[TASK on r2SCAN geometries] SnO2 (P42/mnm) at a substitutional F doping level of 5.7×10²⁰/cm³ (1.04% of O positions), non-SOC calculation, ordered array of neutral impurities, host at its undoped r2SCAN lattice constants (remark: the same calculation in HSE06 missed its lab check): optical bandgap increase with EF raised rigidly in the undoped host bands to give the same electron count = 0.956 eV, optical mass for the same number of electrons added to the frozen bands of the undoped host = 0.358 mₑ, unscreened plasmon energy of the undoped host at matched electron density in the rigid-band approximation (RBA) = 1.49 eV
[TASK on r2SCAN geometries] In2O3:Ge (Ia-3, [Ge] = 9.5×10²⁰ cm⁻³, 3.12% of In sites), ordered array of neutral impurities, 6 nearest-neighbor O, pure host's r2SCAN lattice, local symmetry -3, spin-orbit coupling neglected (remark: the same calculation in HSE06 missed its lab check; another form is close in energy, and other methods may prefer it): optical bandgap increase with EF raised rigidly in the undoped host bands to give the same electron count = 1.128 eV, optical mass for the same number of electrons added to the frozen bands of the undoped host = 0.397 mₑ, unscreened plasmon energy of the undoped host at matched electron density in the rigid-band approximation (RBA) = 1.82 eV
[LAK on r2SCAN geometries] Cd-doped InP (F-43m, 3.1×10²⁰ cm⁻³, 1.56% of In sites substituted), ordered neutral dopants, r2SCAN+rVV10 lattice parameters of the pristine host, spin-orbit coupling neglected (remark: the same calculation in HSE06 missed its lab check): Burstein–Moss shift of the undoped host at the same hole concentration in the rigid-band approximation = 0.209 eV, optical effective mass of the undoped host at the same hole concentration in the rigid-band approximation = 0.537 mₑ, unscreened plasma frequency ħω_p (rigid-band model of the undoped host, same hole density) = 0.887 eV
[HSE06 on r2SCAN geometries] C-doped InP (F-43m, 6.1×10²⁰ cm⁻³, 3.12% of P sites substituted), ordered neutral dopants, r2SCAN+rVV10 lattice parameters of the pristine host, spin-orbit coupling neglected (remark: this method missed its lab check): energy upshift ΔE of the fundamental absorption edge = 0.209 eV, m*h,opt = 0.504 mₑ, ωp (unscreened) = 1.30 eV